First-principles data

When an O atom (bonded to 1 In and 3 Zn at 1.89 to 2.28 Å) in low-density a-InGaZnO4 model with ρ = 5.24 g·cm⁻³ (pristine, quenched model 2) is calculated with LAK on r2SCAN geometries (remark: such values missed their lab check; a learned potential made the glass), the quadrupole coupling C_Q of ¹⁷O is -1.97 MHz.

When AlH3Cl* dissociation to AlH3* + Cl* at the (111) surface of copper is calculated with optB88-vdW//rev-vdW-DF2 (remark: this method puts whole depositions too far uphill), the reaction energy (each species adsorbed separately) is 0.43 eV.

When one H2O molecule in B- and P-doped silica glass with B:P:Si = 3:2:14 (simulated as Si28B6P4O75) (lowest-energy site in one cell, centered 1.93 Å from the nearest atom of the pristine glass, shortest contact H–O 1.44 Å) is calculated with PBE0-D3(BJ) on r2SCAN+rVV10 geometries (remark: not checked against measurements; the glass is a bond-switching model), the solution energy (from the free gas, negative if bound) is -0.70 eV.

When gaseous C6H5Br (name: bromobenzene) is calculated with ωB97X-D3(BJ), the zero-point energy is 2.487 eV.

We ran HSE06 on Fe_Al in alpha-Al2O3 (charge -1, spin 2, about C1 symmetry, nucleus: O with 3 Al at 1.82 to 1.94 Å and 1 Fe at 1.95 Å, 1.95 Å from the atom with the most spin) and found that its isotropic ¹⁷O hyperfine coupling a is -9.32 MHz, its axial ¹⁷O hyperfine coupling b (A∥ = a + 2b) is -1.71 MHz, its quadrupole coupling eQVzz/h of ¹⁷O is 2.08 MHz, its field-gradient asymmetry η is 0.74, its net spin on the atom (in its Voronoi cell) is 0.075 electrons and its net s spin on the atom (in its PAW sphere) is 0.004 electrons.

When the reaction HF + Al(OH)2(NHAl(OH)2(H2O))(H2O) → Al(OH)2(NH2)(H2O) + AlF(OH)2(H2O) in water (1 M undissociated species in pure water, implicit solvent only) is calculated with DLPNO-CCSD(T)/CBS//B3LYP-D4 plus ωB97M-V/SMD solvation (remark: checked against only a few measurements; the continuum hydrates HF too weakly), the Gibbs energy of reaction at 25 °C is -95.7 kJ/mol.

We ran r2SCAN+rVV10 on antipolar Pbca-ZrO2 with 9.38% of the host cations replaced by beryllium and 4.69% of the oxygen sites left vacant to compensate (unstressed, disorder represented by a single Zr29Be3O61 quasirandom cell) and found that its effective coordination number of Be is 3.0, its mean bond length of Be is 1.562 Å, its effective coordination number of Zr is 6.5, its mean bond length of Zr is 2.136 Å, its effective coordination number of O is 3.0 and its mean bond length of O is 2.053 Å.

When the reaction H2* → 2 H* on Rh(111) precovered with 3.0 CH2CHCH2 per nm² (1.01 nm² cell) is calculated with optB88-vdW//rev-vdW-DF2 (remark: the same calculation in rev-vdW-DF2 missed its lab check on clean surfaces' barriers; an adsorbed state may be short-lived; it may split as it lands), the activation barrier from the adsorbed reactant is 0.02 eV.